Q: What does r2SCAN+rVV10 give for the etch step (*O)2SiF2 + PF3(g) → (*O)SiF3 + *OPF2 (PF3 breaking the Si-O back bond) on hydroxylated (0001) surface of α-quartz SiO2 with 9.7 geminal Si-OH groups per nm² (periodic slab with a lateral area of 1.44 nm²) (remark: not checked against measurements)?
A: The adsorption energy ΔE_ads of the unreacted species (more negative = more strongly bound) is -0.27 eV, the reaction energy from separated reactants to product is 1.51 eV and the reaction energy from separated reactants to product at the most favorable site found is 1.01 eV.

Q: What does r2SCAN+rVV10 give for the reaction SiH3CH3(g) → SiH2CH3* + H* (dissociative adsorption) at neighbouring atoms of two dimers in one row (bare Si and bare Si) on clean Si(001)-2×1 (2.36 nm² cell) (remark: not checked against measurements)?
A: The E_ads of the unreacted molecule (negative = bound) is -0.61 eV.

Task: estimate the HSE06-D3(BJ)//r2SCAN+rVV10 with a ωB97M-V cluster correction result for the etch step (*Ge)2(*SiH)GeH + CH3(g) → (*Ge)2(*SiH)Ge• + CH4(g) (CH3• taking H) on Si0.5Ge0.5(100)-(2×1), with one H on each dimer atom (1.22 nm² cell) (remark: not checked against measurements; one random arrangement of the alloy).
Answer: adsorption energy E_ads prior to reaction, with negative values for exothermic adsorption -0.10 eV, energy change of reaction, separated reactants to products after desorption -1.61 eV, ΔE from separated reactants to adsorbed products, prior to desorption -1.77 eV and energy to desorb the gaseous product 0.16 eV